Calculated properties

LaCo2SiP (space group I4mm, tetragonal), (100) surface plane, slab thickness = 7.9 Å | DFT-LDA (remark: doubtful: it includes the strain energy of another functional's geometry) | γ_surf 1.6 J/m2
Sr2La2CoTe2O12 (space group R-3, rhombohedral) | LDA+U | CBM effective mass 0.59 m_0
In6N2P3As (space group Cm, monoclinic), substitutional Sb impurity at the As site (SbAs), 1/4 substitution | r2SCAN+D4 | calculated energy gap between occupied and unoccupied states 0.018 eV
strontium hafnate (space group Cmcm, orthorhombic), substitutional Na impurity at the Sr site (NaSr) (4-fold site), Na doping level: 25% | r2SCAN+rVV10 | calculated largest energy gap near the Fermi level 4.631 eV | calculated energy gap between occupied and unoccupied states 0.000 eV [experiment: undoped SrHfO3 (cubic perovskite, Pm-3m): band gap = 6.1 eV]
LaPtSiGe (space group Amm2, orthorhombic) | PET-OMat-S (machine-learned potential) | ΔH_f -1.0 eV/atom
chalcostibite copper antimony disulfide, substitutional C impurity at the S site (CS) (3-fold site), C doping level: 6.25% | HSE06 hybrid DFT | calculated energy gap between occupied and unoccupied states 0.000 eV
CdSiN2 (space group Pna21, orthorhombic), (010) surface plane, slab thickness = 16.7 Å | HSE06 hybrid DFT | γ_surf 1.8 J/m2
beta-tungsten diphosphide, (100) surface plane, slab thickness = 4.7 Å | r2SCAN+SOC (remark: doubtful) | DOS within ~0.2 eV of E_F 0.588 states/eV per atom